Calculated properties

Task: estimate the HSE06 on r²SCAN geometries result for an O atom (bonded to 2 In and 1 Ga; 3.05 Å from the defect) at an O vacancy holding one H (charge +1; as H on metal; the missing O was bonded to 2 In and 1 Zn; nearest metals In at 1.9 Å, In at 2.2 Å, Zn at 3.0 Å, Ga at 3.2 Å and In at 3.7 Å) in amorphous multicomponent oxide with In, Ga and Zn cations in a mole ratio of 3:1:1 (remark: such values missed their lab check; a learned potential made the glass; includes a lasting rearrangement of the glass).
Answer: nuclear quadrupole coupling constant C_Q of ¹⁷O 4.32 MHz